compound & case & functional & narrowest C–In–O angle [degrees] & largest ∠C–In–O [degrees] & θ_N-In-O [degrees] \\
\hline
gaseous InMe2(dmae)⁺ & doublet, cation of: (2-dimethylaminoethoxo)dimethylindium & ωB97X-D3(BJ) & 99 & 101 & 74 \\